Computed values

[DFT-r2SCAN] baddeleyite (ZrO2), (V(O) + Ca(Zr)) complex, charge 0, on the O site with 3 Zr at 2.05 to 2.16 Å, atom: Ca with 6 O at 2.20 to 2.34 Å, part of the defect: net Bader charge on Ca in the ground state = 1.56 e
[DFT-r2SCAN] sapphire (Al2O3), (V(O) + Y(Al)) complex, net charge 0 e (remark: the vacancy's electrons may be shared out unevenly): avg. Bader charge (3 O sites, 2.7 Å from defect center) = -1.69 e, net Bader charge of one oxygen atom located 2.8 Å from the centre of the defect = -1.68 e, avg. Bader charge (2 O sites, 3.1 Å from defect center) = -1.67 e, avg. Bader charge (2 O sites, 3.3 Å from defect center) = -1.70 e, net Bader charge of one oxygen atom located 4.9 Å from the centre of the defect = -1.67 e
[r2SCAN+rVV10 on rescaled r2SCAN geometries] TiAlN2 in I41/amd, interstitial C, most stable site, C taken from diamond (remark: not checked against measurements): energy of solution ΔE_sol (ZPE not included) = 4.77 eV
[HISS] Si on C's site near the interface of nitrided SiO2 on the polar faces of 4H-SiC, 0.4 Å into the 4H-SiC from interface 2, the C face, (000-1), of 4H-SiC against nitrided SiO2, at a site bonded to 1 O + 3 Si (remark: one site in one model; includes a wider rearrangement of the stack; not converged with the cell's size; the same calculation in HSE06 missed its lab check): ε(+2/+1) − E_VBM, 4H-SiC = 0.04 eV